{"formula": "PbSnSSe", "sg": "R3m", "case": "(11-20) surface, 10.5 Å film", "xc": "HSE06", "computed min. direct gap [eV]": 1.090}
{"formula": "Co5Ir5Ru2", "sg": "P3m1", "case": "point defect Pt_{Ir} (site 1 of 5), doped with 20% platinum", "xc": "PBEsol", "remark": "doubtful", "density of states within about 0.4 eV of the Fermi energy [states/eV per atom]": 1.142, "DOS spin polarization near EF [%]": -9.96, "net spin magnetisation per cell [μ_B]": 7.845}
{"formula": "MoV2WO10", "sg": "P-4", "xc": "SevenNet-l3i5+D3(BJ) (machine-learned potential)", "remark": "doubtful: it relaxed to a cell whose proportions differ from the given one's by over 8%", "stiffness matrix element C44 [GPa]": 32.15}
{"formula": "Si2CGe", "sg": "Pmn2_1", "xc": "PBE", "density of states within about 0.4 eV of the Fermi energy [states/eV per atom]": 0.177}
{"formula": "Li3Al2", "sg": "R-3m", "case": "(0001) surface, 18.8 Å film", "xc": "PBE", "mean NN distance [Å]": 2.713, "vertical distance between the film's topmost and bottommost nuclei [Å]": 17.64, "min. internuclear distance [Å]": 2.680}
{"formula": "RuNi", "sg": "R-3m", "case": "(11-20) surface plane, 5.2-Å-thick slab", "xc": "PBE", "mean NN distance [Å]": 2.476, "vertical distance between the film's topmost and bottommost nuclei [Å]": 3.612, "min. internuclear distance [Å]": 2.475}
{"formula": "L12 Au3Pd", "case": "(111) surface plane, 7.1-Å-thick slab", "xc": "PBE", "remark": "doubtful: the reference from which the result counts may be unsound", "γ_surf [J m-2]": 0.85}
{"formula": "LuThAl6", "sg": "P-6m2", "xc": "r2SCAN", "unit cell dimension a [Å]": 6.363, "c-axis length [Å]": 4.565}
{"formula": "GaAl3As4", "sg": "P-43m", "case": "neutral point defect V_{Al}, 32-site supercell", "xc": "PBEsol", "average displacement of first-nearest-neighbor atoms away from the defect site [Å]": -0.202, "largest atomic shift in the host crystal [Å]": 0.202}
{"formula": "Ge5STe4", "sg": "Cm", "case": "(010) surface plane, 6.2-Å-thick slab", "xc": "PBE", "γ_surf [J m-2]": 0.31}
{"formula": "MoTaC2", "sg": "P-6m2", "case": "neutral point defect V_{Mo}, 36-site supercell", "xc": "r2SCAN", "density of states within about 0.4 eV of the Fermi energy [states/eV per atom]": 0.423}
{"formula": "galena (PbS)", "sg": "Fm-3m", "case": "neutral S-on-Pb antisite, 32-atom cell, S-rich", "xc": "SevenNet-l3i5 (machine-learned potential)", "ΔEf [eV]": 1.30}